DFT results

transition-state theory on HSE06-D3(BJ)//r2SCAN+rVV10 predicts that the reaction O-H* + Hf(NMe2)4 → O-Hf(NMe2)3* + HNMe2 (Hf(NMe2)4 = tetrakis(dimethylamido)hafnium) at a full inhibitor layer of butyl(dimethylamino)dimethylsilane (bound by SiMe2(nBu)(NMe2) + H* → SiC6H15* + C2H7N; 2.1 per nm²), less one molecule per cell, on amorphous SiO2 with 4.1 OH per nm² (1.45 nm² cell, gas at 10 Pa) (remark: not checked against measurements; from a constrained structure, not a true saddle; one patch of a glass that a learned potential made; the slab has a lower form; with estimated vibrations) has a log10(net TOF / s⁻¹) at 150 °C, without competing reactions of 4.1, a log10(net TOF / s⁻¹) at 250 °C, without competing reactions of 3.6 and a log10(net TOF / s⁻¹) at 350 °C, without competing reactions of 2.3.
rev-vdW-DF2 predicts that the SiCl2N(CH3)2* → N(CH3)2* + SiCl2* reaction on silicon-terminated PtSi(011) (axes b < a < c) (remark: this method missed its lab check) has an activation energy (Ea) relative to the adsorbed reactant state of 0.67 eV.
transition-state theory on HSE06-D3(BJ)//r2SCAN+rVV10 gives the reaction [C4H9S]* + MoO2Cl2 → Cl* + [C4H9S]MoO2Cl at a full inhibitor layer of butanethiol (bound by BuSH + OH* → C4H9S* + H2O; 3.0 per nm²), less one molecule per cell, on hydroxylated monoclinic ZrO2(-111), with 4.5 bridging OH per nm² (1.33 nm² cell, gas at 10 Pa) (remark: not checked against measurements; no saddle was found; the products lie above the transition state; with estimated vibrations) a log10 of the reactive sticking coefficient at 400 °C of -0.2.
r2SCAN ΔSCF on r2SCAN+rVV10 geometries predicts that a C atom (bonded to H, O and 2 C) of intact adsorbed iPrOH on clean α-Al2O3(0001) (surface concentration Γ = 0.73 nm⁻²) (remark: not checked against measurements) has a core-level C 1s binding-energy shift (relative to C bonded to H, O and 2 C in gaseous iPrOH) of 0.53 eV, an initial-state part of the C 1s shift (relative to C bonded to H, O and 2 C in gaseous iPrOH) of 1.42 eV and a final-state (screening) part of the C 1s shift (relative to C bonded to H, O and 2 C in gaseous iPrOH) of -0.89 eV.
DFT (r2SCAN) gives TaN [Fm-3m] (in shear on (110) along [1-10], other stresses relaxed) (remark: in r2SCAN the structure is unstable, or nearly so, even before it's strained) a strain normal to the shear plane at 14% shear strain of 7.4 % and a strain normal to the shear plane at 17.5% shear strain of 15.5 %.
r2SCAN+rVV10 predicts that an unsupported 10-cation-layer HfO2 (101) slab cleaved from the tetragonal P42/nmc phase (pristine surface, indexed using lattice parameters 3.6, 3.6 and 5.2 Å) (remark: not checked against measurements) has a layer-resolved ECoN averaged over both slab faces, cation layer 1 from the surface of 6.2, a layer-resolved ECoN averaged over both slab faces, cation layer 2 from the surface of 7.0, a layer-resolved ECoN averaged over both slab faces, cation layer 3 from the surface of 6.9, a layer-resolved ECoN averaged over both slab faces, cation layer 4 from the surface of 6.8 and a layer-resolved ECoN averaged over both slab faces, cation layer 5 from the surface of 6.8.
DFT (r2SCAN) predicts that an O atom (bonded to 2 In and 2 Zn; 3.40 Å from the defect) at an O vacancy (charge 0; the missing O was bonded to 3 In and 1 Zn; nearest metals In at 1.7 Å, In at 1.8 Å, In at 2.7 Å, Zn at 2.7 Å and In at 3.6 Å) in amorphous phase of In-Ga-Zn-O with 5:1:3 cation stoichiometry (remark: not checked against measurements; a learned potential made the glass; with the core hole its sign may differ) has an initial-state O 1s core-level binding energy shift relative to the O average in the defect-free film of 0.22 eV and an O 1s binding energy shift without final-state effects, relative to the same atom in the absence of the defect of -0.10 eV.
ωB97M-V//ωB97X-D3(BJ) gives the dipolar dissociation (DD) channel e⁻ + SiH2I → I⁻ + [SiH2]⁺ + e⁻ (gas phase) (remark: not checked against measurements) a thermodynamic threshold (T = 0 K) of 8.22 eV.